## two Sc atoms substituting for Al, paired, at the 180° domain wall on (21-30) in wurtzite AlN, IDB* with kinks 2.5 u.c. apart, migration step = shift of the existing kinks, q = 0, r_1 = (0.333, 0.667, 0), r_2 = (-0.667, -0.333, 0) (fractional, nonpolar parent cell), A_wall = 82 Å² per defect
LDA on r²SCAN+rVV10 geometries results
remark: not checked against measurements
overall barrier to wall passage through the defect, lower-barrier direction: 1.057 eV
maximum cumulative energy rise as the domain wall passes the defect, harder direction: 1.065 eV
E_b of the pristine domain wall (same wall area): 0.976 eV

## two Sc atoms substituting for Ga, paired, at the 180° domain wall on (21-30) in wurtzite GaN, IDB* with kinks 2.5 u.c. apart, migration step = shift of the existing kinks, q = 0, r_1 = (0.333, 0.667, 0), r_2 = (-0.333, 0.333, -0.5) (fractional, nonpolar parent cell), A_wall = 87 Å² per defect
PBEsol on r²SCAN+rVV10 geometries results
remark: not checked against measurements
overall barrier to wall passage through the defect, lower-barrier direction: 1.351 eV
maximum cumulative energy rise as the domain wall passes the defect, harder direction: 1.353 eV
E_b of the pristine domain wall (same wall area): 1.095 eV

## polar orthorhombic Pca2₁ HfO2 with Y on an Hf site paired with a vacant O site at the 180° domain wall on (100), with the tetragonal pattern reversed and the polar layers in register, charge +1, defect at (0, 0, 0) and (0.25, -0.25, -0.25) of the non-polar parent's cell, 3-fold O site, one defect per 51 Å² of wall, wall moving with oxygen crossing the cation plane
PBEsol on r²SCAN+rVV10 geometries results
remark: not checked against measurements; the defect changes its form as the wall passes; a layer can be half reversed, so the wall's places are only nominal; the wall slides freely from some places; uncorrected for its images' field, which can attract the wall
overall barrier to wall passage through the defect, lower-barrier direction: 1.094 eV
maximum cumulative energy rise as the domain wall passes the defect, harder direction: 1.254 eV